RPBE ΔSCF on r2SCAN+rVV10 geometries run on Ru(0001) slab with an ordered (2×2) overlayer of O adatoms in threefold hcp positions (¼ monolayer), C atom (in C12H9Co2O6; bonded to O and Co, and to 3 Ru of the surface; one of 2 alike) of reacted dicobalt hexacarbonyl tert-butylacetylene (split into C12H9Co2O6 (on O and Ru) and H (on Ru)), coverage 0.57 per nm² (remark: not checked against measurements; other products may be lower) finished: core-level C 1s binding-energy shift (relative to C bonded to O and Co in gaseous CCTBA, a mean over 6 such atoms, after adding the adsorbate-free surface's work function) = -2.56 eV
PBEsol ΔSCF on r2SCAN+rVV10 geometries run on β-Si3N4(0001) with 6.0 NH2 and 6.0 NH per nm², C atom (in a molecule with no bond to the surface; bonded to 3 H and C; one of 4 alike) of intact adsorbed Hf(NEtMe)4, coverage 0.67 per nm² (remark: not checked against measurements) finished: BE(C 1s) − BE(C 1s of C bonded to 3 H and one C in Hf(NEtMe)4 gas) = -0.50 eV
r2SCAN ΔSCF on r2SCAN+rVV10 geometries run on bare Cu(111), C atom (in C2H5; bonded to 2 H and C, and to 2 Cu of the surface) of the adsorbed product of the step ZnEt* → Zn* + Et* (earlier: ZnEt2 dissociates at its bond to Et), coverage 1.14 per nm² (remark: not checked against measurements; the product may have lower forms) finished: ΔBE (C 1s, adsorbate-free surface WF added) vs. C bonded to 3 H and C in DEZn gas = -2.04 eV, initial-state part of the C 1s shift (relative to C bonded to 3 H and C in gaseous ZnEt2, after adding the adsorbate-free surface's work function) = 1.64 eV, final-state (screening) part of the C 1s shift (relative to C bonded to 3 H and C in gaseous ZnEt2, after adding the adsorbate-free surface's work function) = -3.68 eV
HSE06 ΔSCF on r2SCAN+rVV10 geometries run on hydroxylated m-HfO₂(1̄11) slab with 2.3 singly coordinated and 2.3 bridge-bonded OH groups per nm² of surface, C atom (bonded to 3 H and C; one of 3 alike) of intact adsorbed tBuNH2, coverage 0.76 per nm² (remark: not checked against measurements) finished: core-level C 1s binding-energy shift (relative to C bonded to 3 H and C in gaseous tBuNH2) = -0.16 eV
r2SCAN ΔSCF on r2SCAN+rVV10 geometries run on bare m-ZrO₂(001) surface, C atom (in C2H5O; bonded to 3 H and C) of reacted EtOH (split into C2H5O (on Zr) and H (on O)), coverage 0.93 per nm² (remark: not checked against measurements; the surface is metastable, as it has a lower form; other products may be lower) finished: ΔE_B(C 1s) vs. CH3CH2OH(g) (C atom bonded to 3 H atoms and to C) = -0.68 eV, initial-state part of the C 1s shift (relative to C bonded to 3 H and C in gaseous EtOH) = 0.58 eV, final-state (screening) part of the C 1s shift (relative to C bonded to 3 H and C in gaseous EtOH) = -1.26 eV
r2SCAN ΔSCF on r2SCAN+rVV10 geometries run on hydroxylated α-Al₂O₃(0001) (15.3 bridging OH/nm²), C atom (in CH3Ga; bonded to 3 H and Ga) of the adsorbed product of the step O-H* + O-GaMe2* → (O)2GaMe* + CH4 (earlier: GaMe3 binds at O-H and loses Me as CH4), coverage 0.73 per nm² (remark: not checked against measurements; the product may have lower forms) finished: chemical shift ΔE_b of the C 1s core level relative to C with 3 H and one Ga as bonded neighbours in an isolated Ga(CH3)3 molecule = -1.09 eV, C 1s initial-state shift with respect to C bound to 3 H and Ga in the gas-phase GaMe3 molecule = -0.32 eV, ΔBE_final(C 1s) vs. gas-phase GaMe3, C with 3 H and Ga neighbours = -0.77 eV
r2SCAN ΔSCF on r2SCAN+rVV10 geometries run on bare C54-TiSi2(001), C atom (in C6H7; bonded to H and 2 C, and to Ti of the surface; one of 4 alike) of reacted Pt(MeCp)Me3 (split into C3H9Pt (on Si and Ti) and C6H7 (on Ti)), coverage 0.64 per nm² (remark: not checked against measurements; the thin slab distorts; the surface is metastable, as it has a lower form; other products may be lower) finished: core-level C 1s binding-energy shift (relative to C bonded to H, 2 C and Pt in gaseous Pt(MeCp)Me3, a mean over 4 such atoms, after adding the adsorbate-free surface's work function) = -1.94 eV, initial-state part of the C 1s shift (relative to C bonded to H, 2 C and Pt in gaseous Pt(MeCp)Me3, a mean over 4 such atoms, after adding the adsorbate-free surface's work function) = 0.12 eV, final-state (screening) part of the C 1s shift (relative to C bonded to H, 2 C and Pt in gaseous Pt(MeCp)Me3, a mean over 4 such atoms, after adding the adsorbate-free surface's work function) = -2.06 eV
RPBE ΔSCF on r2SCAN+rVV10 geometries run on structurally distorted (100)-oriented cubic TaN with a bare surface, C atom (bonded to H, O and 2 C) of intact adsorbed AlMe2(OiPr), coverage 0.65 per nm² (remark: not checked against measurements; the thin slab distorts; the surface is metastable, as it has a lower form; the slab is probably too thin, so it may be 0.4 eV off; the hole is probably overscreened in this small cell) finished: core-level C 1s binding-energy shift (relative to C bonded to H, O and 2 C in gaseous AlMe2(OiPr), after adding the adsorbate-free surface's work function) = -1.28 eV
PBEsol ΔSCF on r2SCAN+rVV10 geometries run on hydroxylated α-cristobalite SiO₂(101) (single silanols, 4.9 OH/nm²), C atom (in C2H6NSb; bonded to 3 H and N; one of 2 alike) of the adsorbed product of the step O-Sb(NMe2)2* + H → O-Sb(NMe2)* + HNMe2 (earlier: Sb(NMe2)3 binds at O-H and loses NMe2 as HNMe2), coverage 0.61 per nm² (remark: not checked against measurements; the product may have lower forms; less sure, as electrons probably drifted into a level that the hole pulls down) finished: core-level C 1s binding-energy shift (relative to C bonded to 3 H and N in gaseous Sb(NMe2)3) = 0.05 eV
PBEsol ΔSCF on r2SCAN+rVV10 geometries run on bare 4H-SiC(112̄0), C atom (bonded to 3 H and N; the lower in binding energy of 2 such) of intact adsorbed SiMe3(NMe2), coverage 0.93 per nm² (remark: not checked against measurements; at best metastable, as a reacted form is lower) finished: shift in carbon 1s binding energy from its value for C bonded to 3 H and one N in N,N-dimethyltrimethylsilylamine vapour = -0.35 eV
PBEsol ΔSCF on r2SCAN+rVV10 geometries run on bare (111)-oriented aluminum surface, C atom (in C12H10Co2O6; bonded to O and Co; one of 4 alike) of reacted dicobalt hexacarbonyl tert-butylacetylene (rearranged), coverage 0.91 per nm² (remark: not checked against measurements; other products may be lower) finished: core-level C 1s binding-energy shift (relative to C bonded to O and Co in gaseous CCTBA, a mean over 6 such atoms, after adding the adsorbate-free surface's work function) = -2.62 eV
RPBE ΔSCF on r2SCAN+rVV10 geometries run on bare Co(0001), C atom (bonded to H and 2 C; one of 2 alike) of intact adsorbed CoCp2, coverage 1.19 per nm² (remark: not checked against measurements; partly dissociated, with a bond stretched by over 18%; at best metastable, as a reacted form is lower) finished: XPS chemical shift of C 1s vs. C bonded to 4 H in CH₄(g) (adsorbate-free surface work function added) = -2.04 eV
RPBE ΔSCF on r2SCAN+rVV10 geometries run on bare Pt(111), C atom (in C2H6Ga; bonded to 3 H and Ga; one of 2 alike) of the adsorbed product of the step GaMe3 → GaMe2* + Me*, coverage 0.94 per nm² (remark: not checked against measurements; the program warned about the relaxation's electronic state; the product may have lower forms) finished: work-function-corrected C 1s BE shift (adsorbate-free surface Φ added) relative to C coordinated to 3 H and one Ga in trimethylgallium (TMG) vapor = -1.38 eV
r2SCAN ΔSCF on r2SCAN+rVV10 geometries run on Si(100)-(2×1) with the dangling bond of every dimer atom saturated by one F, C atom (in CH2O2; bonded to H and 2 O, and to Si of the surface) of reacted HCOOH (inserted into a surface Si-Si bond), coverage 0.85 per nm² (remark: not checked against measurements; other products may be lower) finished: C 1s BE relative to that of C coordinated to H and 2 O in HCOOH vapor = -2.28 eV, initial-state contribution to the C 1s XPS shift relative to C bonded to H and 2 O in the isolated HCOOH molecule = 0.90 eV, final-state effect on the C 1s BE shift, referenced to C bonded to H and 2 O in the gas-phase HCOOH molecule = -3.18 eV
HSE06 ΔSCF on r2SCAN+rVV10 geometries run on Si₀.₅Ge₀.₅(100)-p(2×2) (clean, asymmetric-dimer model), C atom (in C9H17HfN2; bonded to 3 H and N; one of 4 alike) of reacted HfCp(NMe2)3 (split into C9H17HfN2 (on Ge) and C2H6N (on Si)), coverage 0.82 per nm² (remark: not checked against measurements; one random arrangement of the alloy; other products may be lower) finished: XPS C 1s chemical shift referenced to C bonded to 3 H and one N in gaseous tris(dimethylamido)cyclopentadienylhafnium = 0.31 eV
r2SCAN ΔSCF on r2SCAN+rVV10 geometries run on bare (111)-oriented iridium surface, C atom (in C11H10Co2O5; bonded to 2 C and 2 Co) of the adsorbed product of the step CCTBA → CO* + C11H10Co2O5* (CCTBA dissociates at its Co-C bond), coverage 0.98 per nm² (remark: not checked against measurements; the product may have lower forms) finished: core-level C 1s binding-energy shift (relative to C bonded to 2 C and 2 Co in gaseous CCTBA, after adding the adsorbate-free surface's work function) = -1.27 eV, initial-state part of the C 1s shift (relative to C bonded to 2 C and 2 Co in gaseous CCTBA, after adding the adsorbate-free surface's work function) = 0.70 eV, final-state (screening) part of the C 1s shift (relative to C bonded to 2 C and 2 Co in gaseous CCTBA, after adding the adsorbate-free surface's work function) = -1.97 eV
PBEsol ΔSCF on r2SCAN+rVV10 geometries run on bare Ge(100) p(2×2) surface with tilted dimers, C atom (bonded to 3 H and N; one of 8 alike) of intact adsorbed Zr(NMe2)4, coverage 0.78 per nm² (remark: not checked against measurements) finished: ΔE_B(C 1s) referenced to the mean of 8 C atoms bonded to 3 H and N in gas-phase TDMAZ = -0.49 eV
PBEsol ΔSCF on HSE06 geometries run on nitrided SiO₂ on the (0001) and (000-1) faces of 4H-SiC, C atom (bonded to 1 O at 1.42 Å and 3 Si at 1.89 to 1.95 Å; 3.2 Å from the defect's centre; 0.8 Å into the 4H-SiC from the interface at the C face (000-1) of 4H-SiC) at interstitial H (charge +1; 0.2 Å into the amorphous SiO2 from the interface at the C face (000-1) of 4H-SiC) in a stack (remark: atoms' shifts narrowly missed their lab check; one small model of the interface) finished: defect-induced shift in the C 1s binding energy of the same atom = 0.52 eV, initial-state term of ΔE_B(C 1s) relative to the same atom in the defect-free model = 0.55 eV, final-state contribution to the C 1s core-level shift relative to the same atom without the defect = -0.03 eV
PBEsol ΔSCF on r2SCAN+rVV10 geometries run on clean anatase TiO₂(101), C atom (bonded to 2 H, O and C) of intact adsorbed EtOH, coverage 0.86 per nm² (remark: not checked against measurements) finished: ΔE_B C 1s (ref. C bonded to 2 H, O and C in gaseous EtOH) = -0.28 eV
PBEsol ΔSCF on r2SCAN+rVV10 geometries run on bare (110)-oriented molybdenum surface, C atom (in CH3Zn; bonded to 3 H and Zn) of reacted ZnMe2 (split into CH3Zn (on Mo) and CH3 (on Mo)), coverage 0.89 per nm² (remark: not checked against measurements; other products may be lower; a charge-transfer final state, so the main line may lie higher) finished: ΔBE C 1s + φ (ref. C bonded to 3 H and Zn in gaseous ZnMe2, φ of the adsorbate-free surface) = -1.93 eV
r2SCAN ΔSCF on r2SCAN+rVV10 geometries run on pristine InP(110), C atom (in C2H6N; bonded to 3 H and N; one of 2 alike) of the adsorbed product of the step Ti(NMe2)4 → Ti(NMe2)3* + NMe2*, coverage 0.68 per nm² (remark: not checked against measurements; the product may have lower forms) finished: core-level C 1s binding-energy shift relative to C bonded to 3 H and N in gaseous Ti(NMe2)4, a mean over 8 such atoms = -1.12 eV, initial-state part of the C 1s shift (relative to C bonded to 3 H and N in gaseous Ti(NMe2)4, a mean over 8 such atoms) = 0.31 eV, final-state (screening) part of the C 1s shift (relative to C bonded to 3 H and N in gaseous Ti(NMe2)4, a mean over 8 such atoms) = -1.43 eV
r2SCAN ΔSCF on r2SCAN+rVV10 geometries run on bare (010) β-Ga₂O₃, C atom (in C6H18HfN3; bonded to 3 H and N; 2.0 Å above the adsorbate-free surface's top heavy atom; one of 5 alike) of the adsorbed product of the step Hf(NMe2)4 → Hf(NMe2)3* + NMe2*, coverage 0.73 per nm² (remark: not checked against measurements; the surface is metastable, as it has a lower form; the product may have lower forms) finished: core-level shift of C 1s, referenced to C bonded to 3 H and N in isolated Hf(NMe2)4, mean of 8 such atoms = 0.61 eV, C 1s ΔE_i, initial-state part, relative to C bonded to 3 H and N in gaseous Hf(NMe2)4, averaged over 8 such atoms = 1.78 eV, final-state effect on the carbon 1s binding-energy shift relative to carbon bonded to 3 H and N in gas-phase Hf(NMe2)4, averaged over 8 such sites = -1.17 eV
RPBE ΔSCF on r2SCAN+rVV10 geometries run on bare (111)-oriented rhodium surface, C atom (in C5H7O2; bonded to O and 2 C, and to Rh of the surface; one of 2 alike) of the adsorbed product of the step Cu(acac)2 → Cu(acac)* + acac*, coverage 1.01 per nm² (remark: not checked against measurements; the product may have lower forms) finished: XPS chemical shift of C 1s vs. C bonded to 4 H in CH₄(g) (adsorbate-free surface work function added) = -0.87 eV
PBEsol ΔSCF on r2SCAN+rVV10 geometries run on bare (110)-oriented tungsten surface, C atom (bonded to 3 H and C) of intact adsorbed BuNH2, coverage 0.88 per nm² (remark: not checked against measurements; the hole is probably overscreened in this small cell) finished: core-level C 1s binding-energy shift (relative to C bonded to 3 H and C in gaseous BuNH2, after adding the adsorbate-free surface's work function) = -0.88 eV
r2SCAN ΔSCF run on wurtzite AlN (P63mc), C on N's site next to C on N's site, charge 0, atom: C with 4 Al at 1.93 to 2.00 Å, part of the defect (remark: such values missed their lab check; less sure, as charge may have moved towards the hole) finished: C 1s core-level shift with respect to C_N in the -1 charge state = 2.22 eV, final-state relaxation contribution to the C 1s BE shift (reference: C on the N sublattice at charge -1) = -0.69 eV
r2SCAN ΔSCF on r2SCAN+rVV10 geometries run on bare (110)-oriented tantalum surface, C atom (bonded to 3 H and Si; one of 2 alike) of intact adsorbed SiMe2(NMe2)2, coverage 0.81 per nm² (remark: not checked against measurements; at best metastable, as a reacted form is lower) finished: vacuum-referenced C 1s binding-energy shift (work function of the adsorbate-free surface added) vs. gas-phase SiMe2(NMe2)2 (C bonded to 3 H and Si) = -0.03 eV, initial-state part of the C 1s shift (relative to C bonded to 3 H and Si in gaseous SiMe2(NMe2)2, after adding the adsorbate-free surface's work function) = 2.15 eV, final-state (screening) part of the C 1s shift (relative to C bonded to 3 H and Si in gaseous SiMe2(NMe2)2, after adding the adsorbate-free surface's work function) = -2.18 eV
HSE06 ΔSCF on r2SCAN+rVV10 geometries run on clean diamond(100) in the symmetric-dimer (2×1) structure, C atom (in C8H23HfN4; bonded to 3 H and N; one of 7 alike) of reacted Hf(NMe2)4 (split into C8H23HfN4 (on C) and H (on C)), coverage 0.99 per nm² (remark: not checked against measurements; other products may be lower) finished: core-level shift of C 1s, referenced to C bonded to 3 H and N in isolated Hf(NMe2)4, mean of 8 such atoms = 0.09 eV
r2SCAN ΔSCF on r2SCAN+rVV10 geometries run on fluorinated w-ZnO(101̄0), 11.9 F nm⁻², C atom (bonded to 2 O and C) of intact adsorbed acetic acid, coverage 0.75 per nm² (remark: not checked against measurements; the surface is metastable, as it has a lower form; less sure, as electrons probably drifted into a level that the hole pulls down) finished: ΔE_B(C 1s) relative to C coordinated by 2 O and one C in AcOH gas = 0.24 eV, core-hole screening contribution to the C 1s binding energy shift with respect to C bound to 2 O and another C in gaseous AcOH = -1.80 eV
r2SCAN ΔSCF run on monoclinic HfO2(001) between Ti3AlC(001) electrodes, C atom (bonded to 5 Ti at 2.02 to 2.12 Å and 1 La at 2.60 Å; bonded to the added La; 2.1 Å into the electrode from the electrode's outer plane) at La on Ti's site (0.5 Å outside the electrode's outer plane) in a stack (remark: atoms' shifts narrowly missed their lab check; one small model of the interface; atoms move off their sites; the stack's own moments are left out) finished: defect-induced shift in the C 1s binding energy of the same atom = -0.16 eV
all-electron r2SCAN ΔSCF on r2SCAN+rVV10 geometries run on gaseous isobutene, C atom (bonded to 3 C), isolated molecule finished: C 1s chemical shift referenced to the carbon atom bonded to 4 H in the free CH₄ molecule = -0.12 eV